[harmonic transition-state theory on RPBE//rev-vdW-DF2] reaction Rh(acac)(CO)2* → Rh(CO)2* + acac* on Rh(111) precovered with 10.2 O per nm², 1.57 nm² cell, acac: acetylacetonate (remark: a lower path may have been missed; may be too fast, as any rise to the separated fragments isn't counted; the reactant is unbound in this method, so this means little): log10(k1/s⁻¹), forward step, T = 200 °C = -4.0, log10(k1/s⁻¹), forward step, T = 300 °C = -1.0, log10(k1/s⁻¹), forward step, T = 400 °C = 1.1
[harmonic transition-state theory on optB88-vdW//rev-vdW-DF2] the reaction Nb(CH3)3Cl2* → Nb(CH2)(CH3)2Cl2* + H* on Si-terminated NbSi2(10-12) (remark: the same calculation in rev-vdW-DF2 missed its lab check on barriers; the barrier may be too low, as DFT didn't follow the whole path): log10(k1/s⁻¹), forward step, T = 200 °C = 8.9, log10(k1/s⁻¹), forward step, T = 300 °C = 9.6, log10(k1/s⁻¹), forward step, T = 400 °C = 10.1, log10 of the reaction probability per incident gas molecule at 300 °C = 0.0
[harmonic transition-state theory on r2SCAN+rVV10//rev-vdW-DF2] c-[C(CHCH3)CHCHCHCH]* + O* → c-[C(CHCH2)CHCHCHCH]* + OH* on Ni(111) (remark: the same calculation in rev-vdW-DF2 missed its lab check on barriers): log10 of the forward reaction rate per site in s⁻¹ at unit coverages and 200 °C = 5.2, log10 of the forward reaction rate per site in s⁻¹ at unit coverages and 300 °C = 6.5, log10 of the forward reaction rate per site in s⁻¹ at unit coverages and 400 °C = 7.5, log₁₀(k_−1/s⁻¹), reverse step, per site with θ = 1 for each reacting adsorbate, T = 300 °C = 3.0
[harmonic transition-state theory on RPBE//rev-vdW-DF2] reaction Si2* → 2 Si* on Al-terminated γ-TiAl(110) (remark: the saddle has no imaginary mode on a rigid slab): log10(k1/s⁻¹), forward step, T = 200 °C = 7.8, log10(k1/s⁻¹), forward step, T = 300 °C = 8.7, log10(k1/s⁻¹), forward step, T = 400 °C = 9.4, log₁₀(k_−1/s⁻¹), reverse step, per site with θ = 1 for each reacting adsorbate, T = 300 °C = 12.0
[harmonic transition-state theory on r2SCAN+rVV10//rev-vdW-DF2] H atom transfer from adsorbed CH2N to the Si-terminated C54-TiSi2(111) surface, leaving HCN* (remark: the same calculation in rev-vdW-DF2 missed its lab check on barriers): log10(k1/s⁻¹), forward step, T = 200 °C = 7.7, log10(k1/s⁻¹), forward step, T = 300 °C = 8.6, log10(k1/s⁻¹), forward step, T = 400 °C = 9.3, log₁₀(k_−1/s⁻¹), reverse step, per site with θ = 1 for each reacting adsorbate, T = 300 °C = 9.0
[harmonic transition-state theory on r2SCAN+rVV10//rev-vdW-DF2] reaction CuCl* + SiH3* → Cu* + SiH3Cl* on Cu(111) (remark: the same calculation in rev-vdW-DF2 missed its lab check on barriers; the saddle is only one stage's, and another may be higher; DFT didn't follow the whole path): log10 of the forward reaction rate per site in s⁻¹ at unit coverages and 200 °C = 4.7, log10 of the forward reaction rate per site in s⁻¹ at unit coverages and 300 °C = 5.9, log10 of the forward reaction rate per site in s⁻¹ at unit coverages and 400 °C = 6.8, log₁₀(k_−1/s⁻¹), reverse step, per site with θ = 1 for each reacting adsorbate, T = 300 °C = 12.1
[harmonic transition-state theory on r2SCAN+rVV10//rev-vdW-DF2] amidinate transfer from Al(Me-amd)Cl* to the Al/Ni-terminated NiAl(110) surface to give AlCl* and Me-amd*, Me-amd: N,N'-dimethylacetamidinate (remark: the same calculation in rev-vdW-DF2 missed its lab check on barriers; no saddle was found on the path): log10(k1/s⁻¹), forward step, T = 200 °C = 7.1, log10(k1/s⁻¹), forward step, T = 300 °C = 8.2, log10(k1/s⁻¹), forward step, T = 400 °C = 8.8, log₁₀(k_−1/s⁻¹), reverse step, per site with θ = 1 for each reacting adsorbate, T = 300 °C = 13.1
[harmonic transition-state theory on RPBE//rev-vdW-DF2] CH4(ads) → CH3(ads) + H(ads) on Mo(110) with a preadsorbed CH3 density of 7.1 nm⁻², cell cross-section 1.12 nm^2 (remark: the layer rearranges into a higher form than its reference, and a lower one may exist; the reactant is unbound in this method, so this means little): log10(k1/s⁻¹), forward step, T = 200 °C = -5.6, log10(k1/s⁻¹), forward step, T = 300 °C = -2.9, log10(k1/s⁻¹), forward step, T = 400 °C = -1.0
[harmonic transition-state theory on optB88-vdW//rev-vdW-DF2] the reaction SiF3N(CH3)2* → SiF2N(CH3)2* + F* on Si-terminated NiSi2(111) (remark: the same calculation in rev-vdW-DF2 missed its lab check on barriers; DFT didn't follow the whole path): log10(k1/s⁻¹), forward step, T = 200 °C = 4.3, log10(k1/s⁻¹), forward step, T = 300 °C = 5.4, log10(k1/s⁻¹), forward step, T = 400 °C = 6.2, log₁₀(k_−1/s⁻¹), reverse step, per site with θ = 1 for each reacting adsorbate, T = 300 °C = 3.4, log10 of the reaction probability per incident gas molecule at 300 °C = -6.6
[harmonic transition-state theory on r2SCAN+rVV10//rev-vdW-DF2] reaction Ru(dmpd)2* → Ru(CH3C(CH)CHC(CH2)CH3)(dmpd)* + H* on Ru(0001), dmpd: 2,4-dimethylpentadienyl (remark: the same calculation in rev-vdW-DF2 missed its lab check on barriers; the barrier may be too low, as DFT didn't follow the whole path; no saddle, as the path falls straight to the products): log10(k1/s⁻¹), forward step, T = 200 °C = 13.0, log10(k1/s⁻¹), forward step, T = 300 °C = 13.1, log10(k1/s⁻¹), forward step, T = 400 °C = 13.1, log₁₀(k_−1/s⁻¹), reverse step, per site with θ = 1 for each reacting adsorbate, T = 300 °C = -20.3, log10 of the reaction probability per incident gas molecule at 300 °C = 0.0
[harmonic transition-state theory on RPBE//rev-vdW-DF2] elementary step CH3NCH2* → CH2NCH2* + H* at the Ni/Si-terminated (111) surface of NiSi: log10(k1/s⁻¹), forward step, T = 200 °C = 2.3, log10(k1/s⁻¹), forward step, T = 300 °C = 4.1, log10(k1/s⁻¹), forward step, T = 400 °C = 5.4, log₁₀(k_−1/s⁻¹), reverse step, per site with θ = 1 for each reacting adsorbate, T = 300 °C = 3.0, log10 of the reaction probability per incident gas molecule at 300 °C = -1.9
[harmonic transition-state theory on r2SCAN+rVV10//rev-vdW-DF2] the reaction chain-C6* → CCCC* + C2* on Si-terminated MnP-type RhSi(011) (axes b < a < c), chain-C6: a chain of bare carbon atoms (remark: the same calculation in rev-vdW-DF2 missed its lab check on barriers): log10(k1/s⁻¹), forward step, T = 200 °C = -6.4, log10(k1/s⁻¹), forward step, T = 300 °C = -2.9, log10(k1/s⁻¹), forward step, T = 400 °C = -0.5, log₁₀(k_−1/s⁻¹), reverse step, per site with θ = 1 for each reacting adsorbate, T = 300 °C = 0.4
[harmonic transition-state theory on RPBE//rev-vdW-DF2] PH2* → PH* + H* on the Si-terminated CoSi2(111) surface (remark: the barrier may be too low, as DFT didn't follow the whole path): log10(k1/s⁻¹), forward step, T = 200 °C = 8.4, log10(k1/s⁻¹), forward step, T = 300 °C = 9.2, log10(k1/s⁻¹), forward step, T = 400 °C = 9.8, log₁₀(k_−1/s⁻¹), reverse step, per site with θ = 1 for each reacting adsorbate, T = 300 °C = 6.9
[harmonic transition-state theory on optB88-vdW//rev-vdW-DF2] dissociation of adsorbed CH3CH2CH into adsorbed CH3CH2C and H on Ir(211) (remark: the same calculation in rev-vdW-DF2 missed its lab check on barriers): log10(k1/s⁻¹), forward step, T = 200 °C = 10.2, log10(k1/s⁻¹), forward step, T = 300 °C = 10.7, log10(k1/s⁻¹), forward step, T = 400 °C = 11.1, log₁₀(k_−1/s⁻¹), reverse step, per site with θ = 1 for each reacting adsorbate, T = 300 °C = 5.7
[harmonic transition-state theory on rev-vdW-DF2] AlClF* → AlF* + Cl* on the Al-terminated RuAl(100) surface (remark: this method missed its lab check on barriers): log10(k1/s⁻¹), forward step, T = 200 °C = 8.9, log10(k1/s⁻¹), forward step, T = 300 °C = 9.6, log10(k1/s⁻¹), forward step, T = 400 °C = 10.1, log₁₀(k_−1/s⁻¹), reverse step, per site with θ = 1 for each reacting adsorbate, T = 300 °C = 11.1
[harmonic transition-state theory on r2SCAN+rVV10//rev-vdW-DF2] the reaction CH3C(C)O* → CH3CC* + O* on Ru/Si-terminated CsCl-type RuSi(110) (remark: the same calculation in rev-vdW-DF2 missed its lab check on barriers; the barrier may be far too high, as the path may not begin at the reactant's lowest pose): log10(k1/s⁻¹), forward step, T = 200 °C = 6.5, log10(k1/s⁻¹), forward step, T = 300 °C = 7.7, log10(k1/s⁻¹), forward step, T = 400 °C = 8.6, log₁₀(k_−1/s⁻¹), reverse step, per site with θ = 1 for each reacting adsorbate, T = 300 °C = 4.7
[harmonic transition-state theory on RPBE//rev-vdW-DF2] surface reaction SiH2N(C(CH3)(NCH3))(CH3)(ads) → SiHN(C(CH3)(NCH3))(CH3)(ads) + H(ads) on δ-Ni2Si(100) (Ni termination, b < a < c setting): log10(k1/s⁻¹), forward step, T = 200 °C = 9.0, log10(k1/s⁻¹), forward step, T = 300 °C = 9.8, log10(k1/s⁻¹), forward step, T = 400 °C = 10.4, log₁₀(k_−1/s⁻¹), reverse step, per site with θ = 1 for each reacting adsorbate, T = 300 °C = 6.9
[harmonic transition-state theory on optB88-vdW//rev-vdW-DF2] decomposition of adsorbed CHCO to adsorbed CH and adsorbed CO on the W(110) surface (remark: the same calculation in rev-vdW-DF2 missed its lab check on barriers): log10(k1/s⁻¹), forward step, T = 200 °C = 5.0, log10(k1/s⁻¹), forward step, T = 300 °C = 6.4, log10(k1/s⁻¹), forward step, T = 400 °C = 7.5, log₁₀(k_−1/s⁻¹), reverse step, per site with θ = 1 for each reacting adsorbate, T = 300 °C = 2.5
[harmonic transition-state theory on rev-vdW-DF2] dissociation of COOH* into CO* and OH* on Mo/N-terminated β-Mo2N(001) (remark: this method missed its lab check on barriers): log10(k1/s⁻¹), forward step, T = 200 °C = 11.6, log10(k1/s⁻¹), forward step, T = 300 °C = 11.9, log10(k1/s⁻¹), forward step, T = 400 °C = 12.1, log₁₀(k_−1/s⁻¹), reverse step, per site with θ = 1 for each reacting adsorbate, T = 300 °C = 5.1
[harmonic transition-state theory on optB88-vdW//rev-vdW-DF2] the reaction CH3OH* → CH3* + OH* on Al/Sc-terminated Al3Sc(111) (remark: the same calculation in rev-vdW-DF2 missed its lab check on barriers): log10(k1/s⁻¹), forward step, T = 200 °C = 2.9, log10(k1/s⁻¹), forward step, T = 300 °C = 4.7, log10(k1/s⁻¹), forward step, T = 400 °C = 6.0, log₁₀(k_−1/s⁻¹), reverse step, per site with θ = 1 for each reacting adsorbate, T = 300 °C = -8.6, log10 of the reaction probability per incident gas molecule at 300 °C = -3.2
[harmonic transition-state theory on r2SCAN+rVV10//rev-vdW-DF2] Al–F bond cleavage (Al(N(CH3)2)2F* → Al(N(CH3)2)2* + F*) on the Al/Ir termination of IrAl(110) (remark: the same calculation in rev-vdW-DF2 missed its lab check on barriers): log10(k1/s⁻¹), forward step, T = 200 °C = 1.6, log10(k1/s⁻¹), forward step, T = 300 °C = 3.7, log10(k1/s⁻¹), forward step, T = 400 °C = 5.2, log₁₀(k_−1/s⁻¹), reverse step, per site with θ = 1 for each reacting adsorbate, T = 300 °C = 11.0, log10 of the reaction probability per incident gas molecule at 300 °C = 0.0
[harmonic transition-state theory on RPBE//rev-vdW-DF2] surface reaction CH3CH(ad) → CH3(ad) + CH(ad) on Si-terminated MoSi2(10-11) (hexagonal phase): log10(k1/s⁻¹), forward step, T = 200 °C = -7.7, log10(k1/s⁻¹), forward step, T = 300 °C = -4.0, log10(k1/s⁻¹), forward step, T = 400 °C = -1.5, log₁₀(k_−1/s⁻¹), reverse step, per site with θ = 1 for each reacting adsorbate, T = 300 °C = -4.0
[harmonic transition-state theory on optB88-vdW//rev-vdW-DF2] reaction H2* → 2 H* on Al-terminated θ-CuAl2(001) precovered with 2.7 (Cp) per nm², cell cross-section 1.83 nm^2 (remark: the same calculation in rev-vdW-DF2 missed its lab check on clean surfaces' barriers): log10(k1/s⁻¹), forward step, T = 200 °C = -0.1, log10(k1/s⁻¹), forward step, T = 300 °C = 1.7, log10(k1/s⁻¹), forward step, T = 400 °C = 3.0, log₁₀(k_−1/s⁻¹), reverse step, per site with θ = 1 for each reacting adsorbate, T = 300 °C = 4.2, log₁₀ of the reaction probability per gas-surface collision at 300 °C, without blocking by the layer = -10.3
[harmonic transition-state theory on optB88-vdW//rev-vdW-DF2] the reaction Al(C2H5)2(Cp)* → Al(C2H5)(Cp)* + C2H5* on Al/Co-terminated CoAl(110) (remark: the same calculation in rev-vdW-DF2 missed its lab check on barriers; the program warned about an electronic state): log10(k1/s⁻¹), forward step, T = 200 °C = 12.9, log10(k1/s⁻¹), forward step, T = 300 °C = 12.9, log10(k1/s⁻¹), forward step, T = 400 °C = 12.8, log₁₀(k_−1/s⁻¹), reverse step, per site with θ = 1 for each reacting adsorbate, T = 300 °C = 9.6, log10 of the reaction probability per incident gas molecule at 300 °C = 0.0